Computed values

At the LDA on r2SCAN+rVV10 geometries level, a free-standing (11-20)-cut membrane of corundum-structured Al2O3 (R-3c) comprising 3 cationic layers (hkl relative to a 4.8 Å × 4.8 Å × 13.0 Å cell, unpassivated) (remark: not checked against measurements; it may have no barrier to the lower form; only metastable) shows a surface energy σ (mean of both faces) of 2.37 J m-2, an energy relative to the bulk α (corundum, R-3c) phase of 876.9 meV per cation and a magnitude of the vacuum potential step across the slab of 0.00 eV.